DFT results

crystal & symmetry & case & method & remark & result \\
\hline
Al2NP & Pmn21 & - & r2SCAN0 & - & calculated bandgap energy 2.01 eV \\
Fr2AgBiBr5Cl & I4mm & - & r2SCAN+D3(BJ)-ATM & - & Γ-point frequency of the computational cell's topmost phonon branch 214.1 cm^-1; mixing enthalpy with respect to Fm-3m Fr2AgBiCl6 and Fm-3m Fr2AgBiBr6 2.408 meV atom⁻¹ \\
Pt2Si2Zn & C2/m & - & DFT-HSE06 & without LO-TO splitting & maximum zone-center phonon frequency (no LO-TO splitting) 451 cm^-1 \\
Cr3MoW2 & Amm2 & - & DFT (LDA) & - & electronic DOS in a window of about ±0.2 eV centered on the Fermi energy 0.688 states/eV per atom \\
Ga2HfTi3 & P-3m1 & - & DFT-r2SCAN & - & electronic DOS in a window of about ±0.2 eV centered on the Fermi energy 0.996 states/eV per atom \\
ClN3Pb & P21/m & uniaxially strained by +1.6% along [001] & SevenNet-l3i5 (machine-learned potential) & doubtful: it relaxed to a cell whose proportions differ from the given one's by over 8% & volume per atom 18.5 Å3/atom \\
AgCsSe & P4/nmm & - & DFT-PBEsol & - & bulk modulus B 22 GPa \\
Pb5SSe2Te2 & R-3m & - & DFT (LDA) & doubtful: it includes the strain energy of another functional's geometry & enthalpy of formation -0.46 eV atom⁻¹ \\
Br4CaInTl & Cm & - & DFT-PBEsol & - & electron band mass 0.52 m0 \\
Al4InSb5 & I-4 & - & DD-r2SCANH & - & calculated E_g (direct) 1.979 eV \\
BaNaO6ScW & F-43m & - & vdW-DF2 & doubtful & reciprocal of the direction-averaged inverse hole effective mass 1.706 m0 \\
GeS6Sn2 & R-3 & - & r2SCAN+D3(BJ) & - & electron band mass 0.43 m0 \\
Mo3N6TiZr2 & P312 & - & r2SCAN+SOC & - & volume per atom 10.7 Å3/atom \\
Ge2Si2Sn & R3m & - & DFT (LDA) & doubtful: it includes the strain energy of another functional's geometry & enthalpy of formation 0.10 eV atom⁻¹ \\
CdIn2S4 & I4/m & - & DFT-PBEsol & - & lowest zone-center optical phonon frequency (negative if imaginary) 61.94 cm^-1 \\
SrZnC2O6 & R-3 & - & MACE-MPA-0 (machine-learned potential) & without LO-TO splitting & maximum zone-center phonon frequency (no LO-TO splitting) 1359 cm^-1 \\